| crystal | system | theory | remark | isotropic ¹⁴N hyperfine coupling a [MHz] | axial ¹⁴N hyperfine coupling b (A∥ = a + 2b) [MHz] |
|---|---|---|---|---|---|
| wurtzite AlN | Ir_Al, charge -1, spin 3/2, about C3v symmetry, nucleus: N with 3 Al at 1.84 Å and 1 Ir at 2.10 Å, 2.1 Å from the atom with the most spin | r²SCAN on HSE06 geometries | in a test radical the isotropic part was over 25% off the all-electron value | 4.46 | 0.78 |